First-principles data

r2SCAN+rVV10 run on wurtzite AlN co-doped with B (8.33% of cation sites) and Y (8.33% of cation sites), cell relaxed to zero stress, single Al₄₀B₄Y₄N₄₈ SQS, all units switched together via the layered hexagonal phase finished: spontaneous polarization (half the charge switched along c) = 131.2 μC/cm², mean travel of the anions relative to the cations = 1.164 Å, effective charge of an anion over its travel = -2.97 e
GGA-PBEsol run on wurtzite-structure BeO with 25% of its cation sites occupied by Mg, cell relaxed to zero stress, single Be₃₆Mg₁₂O₄₈ SQS, all units switched together via the layered hexagonal phase finished: spontaneous polarization (half the charge switched along c) = 104.9 μC/cm²
r2SCAN+rVV10 run on polar orthorhombic Hf₀.₅Zr₀.₅O₂ doped with 6.25% La (cation-site basis) with both compensating (1.56%) and uncompensated (3.12%) vacancies on the O sites, at zero stress, one Hf₁₅Zr₁₅La₂O₆₁ SQS realization, spatially uniform switching, roles of polar and spacer layers exchanged (remark: not checked against measurements; an electronic state is unsure) finished: spontaneous polarization (half the charge switched along c) = 47.1 μC/cm²